r²SCAN+rVV10 gives a free-standing (011) film of 3 cation layers cut from monoclinic (P21/c) Hf0.5Zr0.5O2 (Hf and Zr in alternate planes, bare) (remark: not checked against measurements) an in-plane surface stress τ in the direction of the 5.11 Å cell vector (positive in tension) of -0.36 N/m, a surface stress component perpendicular to the 5.11 Å axis (positive in tension) of 4.00 N/m and a magnitude of the shear component of the surface stress along the 5.11 Å axis of 0.37 N/m.